First-principles data

Measurements on NbS3 (distorted ZrSe3 type, P-1) find a density of 4.143 g/cm³. With r2SCAN+rVV10, we obtain for NbS3-HP [P21/m] a modulus of rigidity (G) of 30.4 GPa, an elastic modulus (E) of 75.0 GPa, a Poisson's coefficient ν of 0.23, a mass per unit volume of 4.16 g cm⁻³, a bulk modulus under hydrostatic loading of 40.5 GPa and a universal elastic anisotropy (A_U) of 2.2.
With r2SCAN, we obtain for SrHg2O2Cl2 [P21/c, #14] a modulus of rigidity (G) of 19.0 GPa, an elastic modulus (E) of 50.1 GPa, a Poisson's coefficient ν of 0.32, a mass per unit volume of 6.80 g cm⁻³, a bulk modulus under hydrostatic loading of 45.2 GPa and a universal elastic anisotropy (A_U) of 0.23.